vdW-DF2 predicts that rhombohedral Hf5Si in R32 has a volume of 21.7 A^3/atom.